DFT results

| crystal | case | functional | remark | ⁷¹Ga C_Q [MHz] | η (EFG) |
|---|---|---|---|---|---|
| non-crystalline InGaZnO4 formed by cooling at 270 kelvin per picosecond | Ga atom (bonded to 5 O; 2.28 Å from the defect) at interstitial H (charge -1; as a hydroxyl; nearest metals Ga at 2.3 Å, Ga at 2.3 Å, Zn at 2.4 Å, Zn at 2.5 Å and In at 3.2 Å) | r²SCAN | such values missed their lab check; a learned potential made the glass; metals trap two of the electrons, and in HSE06 such forms are almost never as stable as charge +1; includes a lasting rearrangement of the glass | -13.5 | 0.88 |